Compound, Symmetry, Theory, Result
In2Ti2O7, "C2/m, no. 12", r2SCAN, rms displacement of O along the a axis at 298 K 0.088 angstrom; rms displacement of O along the b axis at 298 K 0.109 angstrom; 298 K rms displacement ⟨u_c²⟩^(1/2) of oxygen atoms 0.105 angstrom
Ba6Ru2ON6, "R-3, no. 148", r2SCAN, 298 K rms displacement ⟨u_c²⟩^(1/2) of barium atoms 0.120 angstrom; 298 K rms displacement ⟨u_⊥c²⟩^(1/2) of barium atoms 0.102 angstrom; 298 K rms displacement ⟨u_c²⟩^(1/2) of ruthenium atoms 0.096 angstrom; 298 K rms displacement ⟨u_⊥c²⟩^(1/2) of ruthenium atoms 0.081 angstrom; 298 K rms displacement ⟨u_c²⟩^(1/2) of oxygen atoms 0.113 angstrom; 298 K rms displacement ⟨u_⊥c²⟩^(1/2) of oxygen atoms 0.102 angstrom
Ba3MgSi2, "Ibam, no. 72", r2SCAN, rms displacement of Ba along the a axis at 298 K 0.128 angstrom; rms displacement of Ba along the b axis at 298 K 0.132 angstrom; 298 K rms displacement ⟨u_c²⟩^(1/2) of barium atoms 0.132 angstrom; rms displacement of Mg along the a axis at 298 K 0.125 angstrom; rms displacement of Mg along the b axis at 298 K 0.114 angstrom; 298 K rms displacement ⟨u_c²⟩^(1/2) of magnesium atoms 0.128 angstrom
CoPdTeO6, "P-31c, no. 163", r2SCAN+U, 298 K rms displacement ⟨u_c²⟩^(1/2) of cobalt atoms 0.078 angstrom; 298 K rms displacement ⟨u_⊥c²⟩^(1/2) of cobalt atoms 0.070 angstrom; 298 K rms displacement ⟨u_c²⟩^(1/2) of palladium atoms 0.062 angstrom; 298 K rms displacement ⟨u_⊥c²⟩^(1/2) of palladium atoms 0.050 angstrom; 298 K rms displacement ⟨u_c²⟩^(1/2) of tellurium atoms 0.062 angstrom; 298 K rms displacement ⟨u_⊥c²⟩^(1/2) of tellurium atoms 0.051 angstrom
Ca3SeS2, "P-3m1, no. 164", r2SCAN, 298 K rms displacement ⟨u_c²⟩^(1/2) of calcium atoms 0.091 angstrom; 298 K rms displacement ⟨u_⊥c²⟩^(1/2) of calcium atoms 0.091 angstrom; 298 K rms displacement ⟨u_c²⟩^(1/2) of selenium atoms 0.086 angstrom; 298 K rms displacement ⟨u_⊥c²⟩^(1/2) of selenium atoms 0.087 angstrom; 298 K rms displacement ⟨u_c²⟩^(1/2) of sulfur atoms 0.088 angstrom; 298 K rms displacement ⟨u_⊥c²⟩^(1/2) of sulfur atoms 0.088 angstrom
Zr6FeTe2, "P-62m, no. 189", r2SCAN, 298 K rms displacement ⟨u_c²⟩^(1/2) of zirconium atoms 0.084 angstrom; 298 K rms displacement ⟨u_⊥c²⟩^(1/2) of zirconium atoms 0.072 angstrom; 298 K rms displacement ⟨u_c²⟩^(1/2) of iron atoms 0.089 angstrom; 298 K rms displacement ⟨u_⊥c²⟩^(1/2) of iron atoms 0.088 angstrom; 298 K rms displacement ⟨u_c²⟩^(1/2) of tellurium atoms 0.067 angstrom; 298 K rms displacement ⟨u_⊥c²⟩^(1/2) of tellurium atoms 0.069 angstrom
Ba2CuHgO4, P4/mmm, r2SCAN, 298 K rms displacement ⟨u_c²⟩^(1/2) of oxygen atoms 0.110 angstrom; 298 K rms displacement ⟨u_⊥c²⟩^(1/2) of oxygen atoms 0.110 angstrom
ZnAl2S4, I-4, r2SCAN, 298 K rms displacement ⟨u_c²⟩^(1/2) of zinc atoms 0.110 angstrom; 298 K rms displacement ⟨u_⊥c²⟩^(1/2) of zinc atoms 0.103 angstrom; 298 K rms displacement ⟨u_c²⟩^(1/2) of aluminum atoms 0.090 angstrom; 298 K rms displacement ⟨u_⊥c²⟩^(1/2) of aluminum atoms 0.093 angstrom; 298 K rms displacement ⟨u_c²⟩^(1/2) of sulfur atoms 0.095 angstrom; 298 K rms displacement ⟨u_⊥c²⟩^(1/2) of sulfur atoms 0.095 angstrom
BiScO4, "Cmmm, no. 65", r2SCAN, rms displacement of Bi along the a axis at 298 K 0.056 angstrom; rms displacement of Bi along the b axis at 298 K 0.071 angstrom; 298 K rms displacement ⟨u_c²⟩^(1/2) of bismuth atoms 0.050 angstrom; rms displacement of Sc along the a axis at 298 K 0.071 angstrom; rms displacement of Sc along the b axis at 298 K 0.070 angstrom; 298 K rms displacement ⟨u_c²⟩^(1/2) of scandium atoms 0.062 angstrom
CuMnCrS4, "Imma, no. 74", r2SCAN, rms displacement of Cr along the a axis at 298 K 0.076 angstrom; rms displacement of Cr along the b axis at 298 K 0.072 angstrom; 298 K rms displacement ⟨u_c²⟩^(1/2) of chromium atoms 0.075 angstrom; rms displacement of S along the a axis at 298 K 0.079 angstrom; rms displacement of S along the b axis at 298 K 0.078 angstrom; 298 K rms displacement ⟨u_c²⟩^(1/2) of sulfur atoms 0.079 angstrom
divanadium trisulfide (V2S3), "P-1, no. 2", r2SCAN, rms displacement of V along the a axis at 298 K 0.084 angstrom; rms displacement of V along the b axis at 298 K 0.085 angstrom; 298 K rms displacement ⟨u_c²⟩^(1/2) of vanadium atoms 0.093 angstrom; rms displacement of S along the a axis at 298 K 0.080 angstrom; rms displacement of S along the b axis at 298 K 0.082 angstrom; 298 K rms displacement ⟨u_c²⟩^(1/2) of sulfur atoms 0.081 angstrom
MgCdSe2, "P-4m2, no. 115", r2SCAN+rVV10, 298 K rms displacement ⟨u_c²⟩^(1/2) of magnesium atoms 0.134 angstrom; 298 K rms displacement ⟨u_⊥c²⟩^(1/2) of magnesium atoms 0.132 angstrom; 298 K rms displacement ⟨u_c²⟩^(1/2) of cadmium atoms 0.144 angstrom; 298 K rms displacement ⟨u_⊥c²⟩^(1/2) of cadmium atoms 0.141 angstrom; 298 K rms displacement ⟨u_c²⟩^(1/2) of selenium atoms 0.126 angstrom; 298 K rms displacement ⟨u_⊥c²⟩^(1/2) of selenium atoms 0.124 angstrom
CaCuMg30O32, P4/mmm, r2SCAN, 298 K rms displacement ⟨u_c²⟩^(1/2) of calcium atoms 0.059 angstrom; 298 K rms displacement ⟨u_⊥c²⟩^(1/2) of calcium atoms 0.056 angstrom; 298 K rms displacement ⟨u_c²⟩^(1/2) of copper atoms 0.054 angstrom; 298 K rms displacement ⟨u_⊥c²⟩^(1/2) of copper atoms 0.068 angstrom; 298 K rms displacement ⟨u_c²⟩^(1/2) of magnesium atoms 0.063 angstrom; 298 K rms displacement ⟨u_⊥c²⟩^(1/2) of magnesium atoms 0.065 angstrom
barium aluminum borate difluoride (BaAl(BO3)F2), "P-62c, no. 190", r2SCAN, 298 K rms displacement ⟨u_c²⟩^(1/2) of barium atoms 0.086 angstrom; 298 K rms displacement ⟨u_⊥c²⟩^(1/2) of barium atoms 0.089 angstrom; 298 K rms displacement ⟨u_c²⟩^(1/2) of aluminum atoms 0.085 angstrom; 298 K rms displacement ⟨u_⊥c²⟩^(1/2) of aluminum atoms 0.071 angstrom; 298 K rms displacement ⟨u_c²⟩^(1/2) of boron atoms 0.091 angstrom; 298 K rms displacement ⟨u_⊥c²⟩^(1/2) of boron atoms 0.070 angstrom
Mg2NiWO6, "R3, no. 146", r2SCAN+U, 298 K rms displacement ⟨u_c²⟩^(1/2) of magnesium atoms 0.079 angstrom; 298 K rms displacement ⟨u_⊥c²⟩^(1/2) of magnesium atoms 0.072 angstrom; 298 K rms displacement ⟨u_c²⟩^(1/2) of nickel atoms 0.070 angstrom; 298 K rms displacement ⟨u_⊥c²⟩^(1/2) of nickel atoms 0.065 angstrom; 298 K rms displacement ⟨u_c²⟩^(1/2) of tungsten atoms 0.055 angstrom; 298 K rms displacement ⟨u_⊥c²⟩^(1/2) of tungsten atoms 0.055 angstrom
BaAgTeF, "P4/nmm, no. 129", r2SCAN+rVV10, 298 K rms displacement ⟨u_c²⟩^(1/2) of fluorine atoms 0.125 angstrom; 298 K rms displacement ⟨u_⊥c²⟩^(1/2) of fluorine atoms 0.117 angstrom
SrCu2GeS4, "P3221, no. 154", r2SCAN, 298 K rms displacement ⟨u_c²⟩^(1/2) of sulfur atoms 0.096 angstrom; 298 K rms displacement ⟨u_⊥c²⟩^(1/2) of sulfur atoms 0.097 angstrom
K2Ni3S4, "Fddd, no. 70", r2SCAN, rms displacement of S along the a axis at 298 K 0.120 angstrom; rms displacement of S along the b axis at 298 K 0.121 angstrom; 298 K rms displacement ⟨u_c²⟩^(1/2) of sulfur atoms 0.122 angstrom
AgCu2PS4, "I-42m, no. 121", r2SCAN, 298 K rms displacement ⟨u_c²⟩^(1/2) of silver atoms 0.158 angstrom; 298 K rms displacement ⟨u_⊥c²⟩^(1/2) of silver atoms 0.158 angstrom; 298 K rms displacement ⟨u_c²⟩^(1/2) of copper atoms 0.134 angstrom; 298 K rms displacement ⟨u_⊥c²⟩^(1/2) of copper atoms 0.132 angstrom; 298 K rms displacement ⟨u_c²⟩^(1/2) of phosphorus atoms 0.085 angstrom; 298 K rms displacement ⟨u_⊥c²⟩^(1/2) of phosphorus atoms 0.084 angstrom
BaAl2Se4, Cccm, r2SCAN+rVV10, rms displacement of Se along the a axis at 298 K 0.102 angstrom; rms displacement of Se along the b axis at 298 K 0.115 angstrom; 298 K rms displacement ⟨u_c²⟩^(1/2) of selenium atoms 0.114 angstrom
copper hydrogen selenite (Cu(HSeO3)2), "P21/c, no. 14", r2SCAN+rVV10, rms displacement of Se along the a axis at 298 K 0.124 angstrom; rms displacement of Se along the b axis at 298 K 0.102 angstrom; 298 K rms displacement ⟨u_c²⟩^(1/2) of selenium atoms 0.121 angstrom; rms displacement of O along the a axis at 298 K 0.146 angstrom; rms displacement of O along the b axis at 298 K 0.132 angstrom; 298 K rms displacement ⟨u_c²⟩^(1/2) of oxygen atoms 0.142 angstrom
HfZrGe2O8, "I-4m2, no. 119", r2SCAN, 298 K rms displacement ⟨u_c²⟩^(1/2) of hafnium atoms 0.053 angstrom; 298 K rms displacement ⟨u_⊥c²⟩^(1/2) of hafnium atoms 0.055 angstrom; 298 K rms displacement ⟨u_c²⟩^(1/2) of zirconium atoms 0.053 angstrom; 298 K rms displacement ⟨u_⊥c²⟩^(1/2) of zirconium atoms 0.055 angstrom; 298 K rms displacement ⟨u_c²⟩^(1/2) of germanium atoms 0.046 angstrom; 298 K rms displacement ⟨u_⊥c²⟩^(1/2) of germanium atoms 0.060 angstrom
Mg2HgCdS4, "I-42m, no. 121", r2SCAN, 298 K rms displacement ⟨u_c²⟩^(1/2) of sulfur atoms 0.113 angstrom; 298 K rms displacement ⟨u_⊥c²⟩^(1/2) of sulfur atoms 0.113 angstrom
VCr2Ga, "Ama2, no. 40", r2SCAN, rms displacement of V along the a axis at 298 K 0.070 angstrom; rms displacement of V along the b axis at 298 K 0.069 angstrom; 298 K rms displacement ⟨u_c²⟩^(1/2) of vanadium atoms 0.069 angstrom; rms displacement of Cr along the a axis at 298 K 0.070 angstrom; rms displacement of Cr along the b axis at 298 K 0.071 angstrom; 298 K rms displacement ⟨u_c²⟩^(1/2) of chromium atoms 0.073 angstrom
ScCoB4, "Pbam, no. 55", r2SCAN, rms displacement of Sc along the a axis at 298 K 0.060 angstrom; rms displacement of Sc along the b axis at 298 K 0.060 angstrom; 298 K rms displacement ⟨u_c²⟩^(1/2) of scandium atoms 0.055 angstrom; rms displacement of Co along the a axis at 298 K 0.052 angstrom; rms displacement of Co along the b axis at 298 K 0.051 angstrom; 298 K rms displacement ⟨u_c²⟩^(1/2) of cobalt atoms 0.051 angstrom
NaSr3NbO6, "R-3c, no. 167", r2SCAN, 298 K rms displacement ⟨u_c²⟩^(1/2) of oxygen atoms 0.083 angstrom; 298 K rms displacement ⟨u_⊥c²⟩^(1/2) of oxygen atoms 0.091 angstrom
BaEu2ZnO5, Pnma, r2SCAN, rms displacement of Zn along the a axis at 298 K 0.080 angstrom; rms displacement of Zn along the b axis at 298 K 0.079 angstrom; 298 K rms displacement ⟨u_c²⟩^(1/2) of zinc atoms 0.068 angstrom; rms displacement of O along the a axis at 298 K 0.091 angstrom; rms displacement of O along the b axis at 298 K 0.098 angstrom; 298 K rms displacement ⟨u_c²⟩^(1/2) of oxygen atoms 0.096 angstrom
BaMnSnF6, "P3, no. 143", r2SCAN+U, 298 K rms displacement ⟨u_c²⟩^(1/2) of barium atoms 0.094 angstrom; 298 K rms displacement ⟨u_⊥c²⟩^(1/2) of barium atoms 0.114 angstrom; 298 K rms displacement ⟨u_c²⟩^(1/2) of manganese atoms 0.142 angstrom; 298 K rms displacement ⟨u_⊥c²⟩^(1/2) of manganese atoms 0.092 angstrom; 298 K rms displacement ⟨u_c²⟩^(1/2) of tin atoms 0.110 angstrom; 298 K rms displacement ⟨u_⊥c²⟩^(1/2) of tin atoms 0.110 angstrom
Li2BeSiO4, C2221, r2SCAN, rms displacement of Si along the a axis at 298 K 0.061 angstrom; rms displacement of Si along the b axis at 298 K 0.061 angstrom; 298 K rms displacement ⟨u_c²⟩^(1/2) of silicon atoms 0.059 angstrom; rms displacement of O along the a axis at 298 K 0.078 angstrom; rms displacement of O along the b axis at 298 K 0.078 angstrom; 298 K rms displacement ⟨u_c²⟩^(1/2) of oxygen atoms 0.071 angstrom
Ag2HgSiTe4, "I-42m, no. 121", r2SCAN+rVV10, 298 K rms displacement ⟨u_c²⟩^(1/2) of silver atoms 0.204 angstrom; 298 K rms displacement ⟨u_⊥c²⟩^(1/2) of silver atoms 0.194 angstrom; 298 K rms displacement ⟨u_c²⟩^(1/2) of mercury atoms 0.202 angstrom; 298 K rms displacement ⟨u_⊥c²⟩^(1/2) of mercury atoms 0.183 angstrom; 298 K rms displacement ⟨u_c²⟩^(1/2) of silicon atoms 0.117 angstrom; 298 K rms displacement ⟨u_⊥c²⟩^(1/2) of silicon atoms 0.113 angstrom
hexagonal diyttrium dioxide sulfide, "P-3m1, no. 164", r2SCAN, 298 K rms displacement ⟨u_c²⟩^(1/2) of yttrium atoms 0.064 angstrom; 298 K rms displacement ⟨u_⊥c²⟩^(1/2) of yttrium atoms 0.063 angstrom; 298 K rms displacement ⟨u_c²⟩^(1/2) of oxygen atoms 0.072 angstrom; 298 K rms displacement ⟨u_⊥c²⟩^(1/2) of oxygen atoms 0.074 angstrom; 298 K rms displacement ⟨u_c²⟩^(1/2) of sulfur atoms 0.070 angstrom; 298 K rms displacement ⟨u_⊥c²⟩^(1/2) of sulfur atoms 0.075 angstrom
MnSb2F12, P-1, r2SCAN+U+rVV10, rms displacement of Mn along the a axis at 298 K 0.119 angstrom; rms displacement of Mn along the b axis at 298 K 0.113 angstrom; 298 K rms displacement ⟨u_c²⟩^(1/2) of manganese atoms 0.127 angstrom; rms displacement of Sb along the a axis at 298 K 0.110 angstrom; rms displacement of Sb along the b axis at 298 K 0.108 angstrom; 298 K rms displacement ⟨u_c²⟩^(1/2) of antimony atoms 0.111 angstrom